Computed values

The (010) surface of Cu3Nb2O8 (P-1) (9.6 Å film) was studied in DFT (PBEsol) (remark: not the ground state; doubtful), where its electron affinity equals 3.39 eV.

A (100)-oriented surface of SrCaGe (P4/nmm, no. 129) (film thickness 12.2 Å) was studied in HISS, where its electron affinity equals 2.56 eV.

A (010)-oriented surface of CuAlSeTe (Cc, no. 9) (film thickness 12.2 Å) was studied in DFT (PBEsol), where its electron affinity equals 4.40 eV.

Within r2SCAN+D3(BJ)-ATM, a (100)-oriented surface of Mg2ZnN2 (C2/m, no. 12) (film thickness 9.3 Å) is found to have an electron affinity of 3.41 eV.

A sheet of PdSe6I2 (P-1, no. 2) (number of layers: 4) was studied in EV93, where its electron affinity equals 4.20 eV.

A (100)-oriented surface of Al2PAs (Pmn2_1, no. 31) (film thickness 9.8 Å) was studied in hybrid DFT (HSE06), where its electron affinity equals 3.65 eV.

Within HSE06+D3, a sheet of In4Se3S (Pm, no. 6) (1L nanosheet) (remark: doubtful) is found to have an electron affinity of 4.16 eV.

A (100)-oriented surface of Cd2ZnS2Te (Imm2, no. 44) (film thickness 8.3 Å) was studied in DFT (r2SCAN), where its electron affinity equals 3.89 eV.